DFT results

Compound, System, Functional, Result
(101) twin boundary in C54 TiSi2 decorated with N interstitials, "1.24 solute atoms per nm², with a the shortest axis and c the longest", r2SCAN meta-GGA, "closest N-Si approach 1.83 angstrom; closest N-Ti approach 2.09 angstrom; q_Bader(N solute) -2.37 e; segregation-induced normal expansion of the grain boundary, relative to the undecorated boundary 0.08 angstrom"
interstitial N at the (112)[1-10] symmetric tilt grain boundary in C11b MoSi2, 1.22 solute atoms per nm², r2SCAN meta-GGA, "closest N-Si approach 1.71 angstrom; q_Bader(N solute) -2.34 e; segregation-induced normal expansion of the grain boundary, relative to the undecorated boundary 0.05 angstrom"